Computed values

We ran OFR2 on RuPt [P6̄m2] and found that its basal-plane ρλ is 5.294 10⁻¹⁶ Ω m² and its out-of-plane (c-axis) ρλ product is 5.081 10⁻¹⁶ Ω m².
We ran r2SCAN on ZrAgPdAl [I4̄m2] (at the lattice parameters of ZrRhPdAl) and found that its basal-plane ρλ is 19.40 10⁻¹⁶ Ω m² and its out-of-plane (c-axis) ρλ product is 26.55 10⁻¹⁶ Ω m².
When PdRh₂ [I4/mmm] is calculated with r2SCAN, the basal-plane ρλ is 3.748 10⁻¹⁶ Ω m² and the out-of-plane (c-axis) ρλ product is 4.750 10⁻¹⁶ Ω m².
We ran PBEsol on Ti2Re [P-3m1] and found that its basal-plane ρλ is 13.70 10⁻¹⁶ Ω m² and its out-of-plane (c-axis) ρλ product is 5.944 10⁻¹⁶ Ω m².
When Ba₂SrAu [P4/mmm] is calculated with LDA, the basal-plane ρλ is 20.67 10⁻¹⁶ Ω m² and the out-of-plane (c-axis) ρλ product is 28.82 10⁻¹⁶ Ω m².
When MgCuGa [I4mm] is calculated with PBEsol, the basal-plane ρλ is 9.022 10⁻¹⁶ Ω m² and the out-of-plane (c-axis) ρλ product is 9.498 10⁻¹⁶ Ω m².
We ran r2SCAN on Mo2CuAl [P4/mmm] (on the lattice of Ti2CuAl) and found that its basal-plane ρλ is 8.466 10⁻¹⁶ Ω m² and its out-of-plane (c-axis) ρλ product is 15.40 10⁻¹⁶ Ω m².
We ran PBEsol on RuPdO₂ [R3̄m] and found that its basal-plane ρλ is 5.958 10⁻¹⁶ Ω m².